[ωB97X-D3(BJ)] gaseous NbF5(PH3)⁺, doublet, in loosely held pieces, cation of: pentafluoro(phosphine)niobium (remark: DFT may falsely share the charge between the ion's pieces): shortest Nb-F distance = 1.818 Å, Nb-P distance = 4.192 Å
[PBE0-D3(BJ)] gaseous NbF4(NH2): shortest Nb-F distance (centre to ligand) = 1.851 Å, longest Nb-F distance (centre to ligand) = 1.869 Å, Nb-N distance (centre to ligand) = 1.936 Å, intrinsic atomic orbital charge on the central Nb = 2.08 e, Bader charge on the central Nb = 3.01 e
[PBE0-D3(BJ)] gaseous NbF5(thf), thf: tetrahydrofuran: shortest Nb-F distance (centre to ligand) = 1.837 Å, longest Nb-F distance (centre to ligand) = 1.873 Å, Nb-O distance (centre to ligand) = 2.213 Å, intrinsic atomic orbital charge on the central Nb = 2.16 e, Bader charge on the central Nb = 3.15 e
[ωB97X-D3(BJ)] gaseous NbF3Cl2⁻, doublet, anion of: dichlorotrifluoroniobium: shortest Nb-F distance (center to ligand) = 1.873 Å, longest Nb-F distance (center to ligand) = 1.897 Å, Nb-Cl distance (center to ligand) = 2.432 Å, Cl-Nb-Cl angle = 177 degrees, smallest Cl-Nb-F angle = 88 degrees, largest Cl-Nb-F angle = 91 degrees